formula; space group; case; measured; theory; remark; result
ordered Hf₀.₇₅Zr₀.₂₅Se₂; P3̄m1; -; -; PBE+D3(BJ); -; "lattice constant a 7.443 Å; lattice constant c 6.067 Å; density 7.179 g/cm³; mean distance to the nearest neighbour 2.668 Å; mean spacing of the layers 6.067 Å"
HfMoFe2Sb2; R3m; Y substituting for Hf, 1 in 4; -; DFT-PBEsol; -; "lattice constant a 4.202 Å; lattice constant c 20.52 Å; mean distance from the doped site to its 10 nearest neighbours 2.880 Å; change in volume per atom 1.624 %"
ordered In₀.₅Al₀.₅Bi; R3̄m; -; -; DFT-PBE; -; "lattice constant a 4.262 Å; lattice constant c 22.29 Å; density 7.953 g/cm³; mean distance to the nearest neighbour 3.020 Å; shortest distance between two atoms 2.951 Å"
Br6 Ir1 Ru1; P3̄1m; -; -; PBE+D3(BJ); -; "lattice constant a 6.471 Å; lattice constant c 5.857 Å"
Ge3 V1; Pm3̄n; Si substituting for Ge (Si_{Ge}), 1 out of 24; -; DFT-PBE; -; "lattice constant a 5.082 Å; mean distance from the doped site to its 14 nearest neighbours 2.924 Å; change in volume per atom -0.702 %"
ordered Sn₀.₇₅Si₀.₂₅; Cm; -; -; DFT-PBE; -; "lattice constant a 7.788 Å; lattice constant b 4.493 Å; lattice constant c 7.817 Å; density 4.946 g/cm³; mean distance to the nearest neighbour 2.694 Å; mean distance from Sn to its 4 nearest neighbours 2.781 Å"
Al6 Ti1 W1; C2/m; Cd substituting for Al (Cd_{Al}) (next to 8 Al, 2 Ti and 2 W), 1 out of 18; -; DFT-r2SCAN; -; "lattice constant a 9.246 Å; lattice constant b 3.803 Å; lattice constant c 7.679 Å; mean distance from the doped site to its 12 nearest neighbours 2.832 Å; change in volume per atom 1.764 %"
NbVS2Se2; -; sheet; -; DFT-PBE; -; "lattice constant a 3.378 Å; mean distance to the nearest neighbour 2.448 Å; height between the outermost atoms 3.162 Å; mean distance from V to its 6 nearest neighbours 2.464 Å; mean distance from Nb to its 6 nearest neighbours 2.529 Å"
Lu1 O7 Sc1 Si2; C2; -; -; DFT-PBE; -; "lattice constant a 6.685 Å; lattice constant b 8.732 Å; lattice constant c 4.740 Å"
spinel Zn₂SnO₄; -; -; a = 8.665 Å (spinel), density = 6.393 g/cm³ (spinel, X-ray density); DFT-PBEsol; -; "lattice constant a 8.651 Å; density 6.433 g/cm³; mean distance to the nearest neighbour 2.018 Å; mean distance from Sn to its 4 nearest neighbours 1.985 Å"
Ce1 Co2 Si2; I4/mmm; Ba substituting for Ce (Ba_{Ce}), 1 out of 5; -; DFT-PBEsol; -; "lattice constant a 3.901 Å; lattice constant c 9.915 Å; mean distance from the doped site to its 16 nearest neighbours 3.131 Å; change in volume per atom 2.962 %"
Bi1 Cd1 Sb1 Sn1; R3m; Al substituting for Cd (Al_{Cd}), 14.3% Al doping; -; DFT-PBEsol; -; "lattice constant a 4.679 Å; lattice constant c 22.40 Å; mean distance from the doped site to its 4 nearest neighbours 2.705 Å; change in volume per atom -0.647 %"
NiAl; R-3m; -; NiAl (Pm-3m): density = 5.86 g/cm³; DFT-PBEsol; -; "lattice constant a 2.701 Å; lattice constant c 11.58 Å; density 5.833 g/cm³; mean distance to the nearest neighbour 2.482 Å; shortest distance between two atoms 2.482 Å"
Sn2Ge3Si7; P3m1; P substituting for Si (site 5 of 7), 1 in 21; -; DFT-PBEsol; -; "lattice constant a 4.002 Å; lattice constant c 19.65 Å; mean distance from the doped site to its 4 nearest neighbours 2.456 Å; change in volume per atom -0.337 %"
Ga1 In2 Se1 Te2; P3m1; Pb substituting for In (Pb_{In}) (next to 6 Te), 25% Pb doping; -; DFT-r2SCAN; -; "lattice constant a 4.291 Å; lattice constant c 10.54 Å; mean distance from the doped site to its 6 nearest neighbours 3.254 Å; change in volume per atom 3.161 %"
SnSi6C7; R3m; Ga substituting for Si (site 4 of 6), 5.56% Ga; -; DFT-PBEsol; -; "lattice constant a 3.152 Å; lattice constant c 54.61 Å; mean distance from the doped site to its 4 nearest neighbours 2.027 Å; change in volume per atom 0.770 %"
D022 TaAl3; I4/mmm; -; a = 3.84, c = 8.56 Å (DO22), density = 7.02 g/cm³ (given as specific gravity); DFT-PBE; -; "lattice constant a 3.861 Å; lattice constant c 8.573 Å; density 6.804 g/cm³; mean distance to the nearest neighbour 2.730 Å; shortest distance between two atoms 2.730 Å"
Sr2CaF6; P-3m1; -; -; DFT (LDA); -; "lattice constant a 3.933 Å; lattice constant c 9.601 Å"
Al4 As2 Ga1 In1 P4; C2; -; -; DFT-PBEsol; -; "lattice constant a 5.605 Å; lattice constant b 16.74 Å; lattice constant c 5.605 Å"
Ca1 Sb2; P2₁/m; Pb substituting for Sb (Pb_{Sb}) (6-fold site), 1 out of 16; -; DFT-PBEsol; -; "lattice constant a 4.540 Å; lattice constant b 4.321 Å; lattice constant c 8.649 Å; mean distance from the doped site to its 6 nearest neighbours 3.183 Å; change in volume per atom 0.793 %"
ordered MoSSe₀.₅Te₀.₅; P3m1; As substituting for Se (As_{Se}), 1 out of 4; -; PBE+D3(BJ); -; "lattice constant a 3.272 Å; lattice constant c 12.34 Å; mean distance from the doped site to its 3 nearest neighbours 2.548 Å; change in volume per atom -1.050 %"
Ge11 Si1; P3m1; -; -; DFT-PBE; -; "lattice constant a 4.046 Å; lattice constant c 19.98 Å"
ordered Sn₀.₀₆₂₅Ge₀.₀₆₂₅Si₀.₈₇₅; P4̄2m; -; -; DFT (LDA); -; "lattice constant a 5.489 Å; lattice constant c 10.97 Å"
α-MnS; -; Se substituting for S (Se_{S}), 1 out of 16; -; DFT-PBE; not the ground state; "lattice constant a 5.121 Å; mean distance from the doped site to its 6 nearest neighbours 2.630 Å; change in volume per atom 0.963 %"
ScBiSb2Te6; -; Cd substituting for Sb (site 1 of 2) in a sheet, 1 in 4; -; DFT-PBEsol; -; "lattice constant a 4.191 Å; lattice constant b 7.359 Å; height between the outermost atoms 7.224 Å; mean distance from the doped site to its 6 nearest neighbours 3.015 Å; change in area per atom -0.735 %"
Cr1 N2 W1; I4mm; -; -; DFT-PBE; -; "lattice constant a 2.772 Å; lattice constant c 11.42 Å; density 9.985 g/cm³; mean distance to the nearest neighbour 2.024 Å; shortest distance between two atoms 2.015 Å"
ordered LiTa₀.₅Nb₀.₅O₃; R3; Zn substituting for Li (Zn_{Li}) (site 1 of 2), 1 out of 8; -; DFT-PBE; -; "lattice constant a 5.207 Å; lattice constant c 13.97 Å; mean distance from the doped site to its 6 nearest neighbours 2.196 Å; change in volume per atom 0.814 %"
HfZrSi2O8; I-4m2; Ge substituting for Si (site 2 of 2), 1 in 8; -; DFT-PBEsol; -; "lattice constant a 6.611 Å; lattice constant c 6.007 Å; mean distance from the doped site to its 4 nearest neighbours 1.738 Å; change in volume per atom 0.951 %"
Cs1 O9 W3; P6/mmm; -; -; DFT-PBEsol; -; "lattice constant a 7.423 Å; lattice constant c 3.826 Å"
NaCl-type CdSe; -; -; -; DFT-PBE; -; lattice constant a 5.748 Å
Si2 Sn1; Imma; -; -; DFT-PBE; -; "lattice constant a 4.069 Å; lattice constant b 12.44 Å; lattice constant c 5.874 Å; density 3.906 g/cm³; mean distance to the nearest neighbour 2.452 Å; shortest distance between two atoms other than H 2.369 Å"
Ni1 Pd1 Si2; P2₁/m; In substituting for Pd (In_{Pd}), 1 out of 8; -; DFT-PBE; -; "lattice constant a 5.394 Å; lattice constant b 3.509 Å; lattice constant c 5.944 Å; mean distance from the doped site to its 10 nearest neighbours 2.753 Å; change in volume per atom 2.719 %"